DFT results

Formula  Case  Functional  Remark  Result
isolated system of one neutral magnesium atom and one neutral rhenium atom  lowest electronic state found, relative to the separate atoms  scalar-relativistic PBE0  not checked against measurements; lacks spin-orbit coupling, which matters here  interaction energy (0.9 Å apart) 167.4 eV; interaction energy (1 Å apart) 109.1 eV; interaction energy (1.1 Å apart) 71.44 eV; interaction energy (1.2 Å apart) 46.77 eV; interaction energy (1.3 Å apart) 31.29 eV; interaction energy (1.4 Å apart) 21.46 eV
free pair of neutral silver atoms  lowest electronic state found, relative to the separate atoms  scalar-relativistic ωB97M-V  not checked against measurements  interaction energy (0.8 Å apart) 602.6 eV; interaction energy (0.9 Å apart) 374.2 eV; interaction energy (1 Å apart) 242.1 eV; interaction energy (1.1 Å apart) 158.4 eV; interaction energy (1.2 Å apart) 104.0 eV; interaction energy (1.3 Å apart) 68.47 eV
isolated system of one neutral argon atom and one neutral scandium atom  lowest electronic state found, relative to the separate atoms  scalar-relativistic CCSD(T)  not checked against measurements  interaction energy (3 Å apart) 0.209 eV; interaction energy (3.25 Å apart) 0.122 eV; interaction energy (3.5 Å apart) 0.065 eV
isolated system of one neutral iron atom and one neutral cobalt atom  lowest electronic state found, relative to the separate atoms  scalar-relativistic r2SCAN  not checked against measurements  interaction energy (0.6 Å apart) 574.3 eV; interaction energy (0.7 Å apart) 312.6 eV